First-principles data

Within r2SCAN+U, F6MnNi in R-3 is found to have a Ni-projected ⟨ωph⟩ of 230 1/cm, a Mn-projected ⟨ωph⟩ of 388 1/cm and a F-projected ⟨ωph⟩ of 333 1/cm.
LiInSe2 in Pna21 was studied in r2SCAN+rVV10, where its Li-projected ⟨ωph⟩ equals 326 1/cm, its In-projected ⟨ωph⟩ equals 126 1/cm and its Se-projected ⟨ωph⟩ equals 136 1/cm.
Within DFT (r2SCAN), GaIr2Nb2Sb in I-42d is found to have a Nb-projected ⟨ωph⟩ of 203 1/cm, an Ir-projected ⟨ωph⟩ of 142 1/cm, a Ga-projected ⟨ωph⟩ of 174 1/cm and a Sb-projected ⟨ωph⟩ of 169 1/cm.
Within DFT (r2SCAN), CaO2 (calcium peroxide) in C2/c is found to have a Ca-projected ⟨ωph⟩ of 234 1/cm and an O-projected ⟨ωph⟩ of 386 1/cm.
Within r2SCAN+U, Ti4O5 in I4/m is found to have a Ti-projected ⟨ωph⟩ of 271 1/cm and an O-projected ⟨ωph⟩ of 432 1/cm.
Within DFT (r2SCAN), FGaO in P41212 is found to have a Ga-projected ⟨ωph⟩ of 247 1/cm, an O-projected ⟨ωph⟩ of 518 1/cm and a F-projected ⟨ωph⟩ of 308 1/cm.
hexagonal holmium hydroxide was studied in DFT (r2SCAN), where its Ho-projected ⟨ωph⟩ equals 133 1/cm, its O-projected ⟨ωph⟩ equals 404 1/cm and its H-projected ⟨ωph⟩ equals 1619 1/cm.
F6Fr2Tc in P-3m1 was studied in DFT (r2SCAN), where its Fr-projected ⟨ωph⟩ equals 48 1/cm, its Tc-projected ⟨ωph⟩ equals 260 1/cm and its F-projected ⟨ωph⟩ equals 276 1/cm.
RbIO4 (rubidium periodate) in I41/a was studied in DFT (r2SCAN), where its Rb-projected ⟨ωph⟩ equals 82 1/cm, its I-projected ⟨ωph⟩ equals 227 1/cm and its O-projected ⟨ωph⟩ equals 397 1/cm.
Within r2SCAN+rVV10, Bi2S3 (bismuth sulfide) in R-3m is found to have a Bi-projected ⟨ωph⟩ of 76 1/cm and a S-projected ⟨ωph⟩ of 198 1/cm.
chalcopyrite MgSiP2 in I-42d was studied in DFT (r2SCAN), where its Mg-projected ⟨ωph⟩ equals 245 1/cm, its Si-projected ⟨ωph⟩ equals 353 1/cm and its P-projected ⟨ωph⟩ equals 294 1/cm.
MgF2 in Pbcn was studied in DFT (r2SCAN), where its Mg-projected ⟨ωph⟩ equals 348 1/cm and its F-projected ⟨ωph⟩ equals 316 1/cm.